1. Si(111), with one H on each top Si atom, then modified (added HCl: 0.9 per nm²), recoil ejection of Cl from the surface, kick along the outward normal to the Cl atom, which has 1 Cl-Si bond to the surface and lies 0.15 Å below the highest atom, 1.15 nm² cell at 0 K: HSE06 on r2SCAN geometries (remark: the same calculation in r2SCAN missed its lab check on differences between elements' cohesive energies) energy cost of removing a neutral chlorine atom with all atomic positions fixed 4.16 eV